anatase (TiO2), vanadium-on-Ti substitution, charge -1, spin 1, about C2v symmetry, nucleus: O with 2 Ti at 1.88 to 1.89 Å and 1 V at 2.07 Å, 2.07 Å from the atom with the most spin / PBEsol on HSE06 geometries / ¹⁷O isotropic hyperfine coupling constant 1.36 MHz / ¹⁷O anisotropic HFCC A_aniso (A∥ = A_iso + 2A_aniso) -1.26 MHz / ¹⁷O CQ 1.31 MHz / local spin population from Voronoi analysis 0.015 electrons
low quartz (SiO2), Ge-on-Si substitution complexed with Cu at an interstitial site, charge +2, spin 1/2, about C1 symmetry, nucleus: O with 2 Si at 1.63 to 1.66 Å, 2.46 Å from the atom with the most spin / r²SCAN on HSE06 geometries (remark: in a test radical the isotropic part was over 25% off the all-electron value) / ¹⁷O isotropic hyperfine coupling constant -13.0 MHz / ¹⁷O anisotropic HFCC A_aniso (A∥ = A_iso + 2A_aniso) -3.71 MHz
cubic Y2O3 [Ia-3], Ca on Y's site next to Hf on Y's site, charge +1, spin 1/2, on the Y site with 6 O at a mean 2.28 Å and the Y site with 6 O at a mean 2.28 Å, about C1 symmetry, nucleus: O with 4 Y at 2.26 to 2.35 Å, 2.83 Å from the atom with the most spin / PBEsol on HSE06 geometries / ¹⁷O isotropic hyperfine coupling constant -5.00 MHz / ¹⁷O anisotropic HFCC A_aniso (A∥ = A_iso + 2A_aniso) -15.0 MHz / ¹⁷O CQ -1.79 MHz / local spin population from Voronoi analysis 0.100 electrons
monoclinic ZrO2, Nb-on-Zr substitution complexed with a Sc-on-Zr substitution, charge +1, spin 1/2, about C1 symmetry, nucleus: O with 2 Zr at 2.18 to 2.26 Å and 1 Sc at 2.20 Å, with the most spin / r²SCAN on HSE06 geometries (remark: a lower, rearranged state exists; in a test radical the isotropic part was over 25% off the all-electron value) / ¹⁷O isotropic hyperfine coupling constant -83.9 MHz / ¹⁷O anisotropic HFCC A_aniso (A∥ = A_iso + 2A_aniso) -108 MHz